Sc₂CS in #166 was studied in DFT (r2SCAN), where its volume per atom equals 15.3 Å^3/atom.

Within DFT (r2SCAN), BeAl10O16 in R3m is found to have an E_hull (compound itself excluded from the hull) of 35 meV atom⁻¹.

Within DFT (r2SCAN), MoRe₂N in #187 is found to have a calculated bandgap energy of 0.00 eV.

MgZn₄S₅ in #36 was studied in r²SCAN+rVV10, where its mass density equals 3.71 g/cm³, its E_hull (compound itself excluded from the hull) equals 19 meV atom⁻¹ and its atomization energy per atom equals 3.49 eV atom⁻¹.

Within DFT (r2SCAN), NaMoO₂ in #2 (temperature: 300) is found to have a lattice thermal conductivity along [001] at 300 K obtained by solving the BTE with r2SCAN force constants of 6.88 W/m·K.

Rb₃CuO₂F₂ in #71 was studied in HSEsol, where its heat of formation equals -1.83 eV atom⁻¹.

Zn₄TiMo₆N₁₂ in #149 was studied in r²SCANh, where its magnetic moment per atom equals 0.00 μ_B/atom.

Within G0W0 with the Bethe-Salpeter equation (from r²SCAN), GeTe₂Se₂S₆O₁₈F₆ in #2 is found to have a calculated Eg^opt (G0W0+BSE) of 2.25 eV, a lowest direct exciton energy (G0W0+BSE) of 2.25 eV and a calculated exciton binding energy included in the optical gap of 1.48 eV.

Zn₄B₆O₁₃ in #217 was studied in DFT (PBEsol), where its modulus of rigidity equals 91 GPa and its elastic modulus equals 236 GPa.

Within DFT (r2SCAN), Hf₂CN in #166 is found to have an average interband ε2 from 800 to 2500 nm of 2.3, an average C_abs/V of a small sphere in water (λ = 700–1350 nm) of 7.4 μm² per μm³ and an average C_abs/V of a small sphere in water (λ = 400–700 nm) of 31.6 μm² per μm³.

Within DFT (r2SCAN), NaTiO₂ in #59 is found to have a magnetic moment per atom of 0.00 μ_B/atom.

Within hybrid DFT (HSE06), BNSe in #4 is found to have a calculated min. direct gap of 1.99 eV.